Simulation summary

Task: estimate the PET-OMAD-S (machine-learned potential) result for a (1 0 0)-oriented Sr2SnSb2 surface (No. 127) (t_film = 12.3 Å).
Answer: E_surf 0.42 J m⁻²

Task: estimate the PET-OMat-S (machine-learned potential) result for a (0 0 1)-oriented LaRuIn4 surface (No. 51) (t_film = 14.8 Å).
Answer: E_surf 0.74 J m⁻²

Task: estimate the hybrid DFT (HSE06) result for the (001) surface of MnAu6Ag2 (C2/m) (16.4 Å film) (remark: doubtful: it includes the strain energy of another functional's geometry).
Answer: E_surf 1.01 J m⁻²

Q: What does MACE-MPA-0 (machine-learned potential) give for a (1 0 0)-oriented HfO2 surface (No. 31) (t_film = 8.5 Å)?
A: The E_surf is 1.71 J m⁻².

Q: What does HSE12 give for the (100) surface of Pb5Se2Te3 (I4/mmm) (8.9 Å film) (remark: doubtful: it includes the strain energy of another functional's geometry)?
A: The E_surf is 0.21 J m⁻².

Q: What does MACE-MPA-0 (machine-learned potential) give for a (0 1 0)-oriented marcasite-type OsTe2 surface (t_film = 16.0 Å)?
A: The E_surf is 0.77 J m⁻².